1. Ni3Sn in P63/mmc, Sb substituting for Sn, 1 in 6: r2SCAN lattice constant a 5.241 Å, lattice constant c 4.214 Å, mean distance from the doped site to its 12 nearest neighbours 2.618 Å, change in volume per atom -0.017 %
2. tetragonal La₂PtCu₃Al₄ in P-4m2, #115, silicon atom occupying an aluminum lattice site (Si_Al) (site 2 of 3), 1 of 16 replaced: rev-vdW-DF2 (remark: doubtful: it includes the strain energy of another functional's geometry) substitution energy -0.11 eV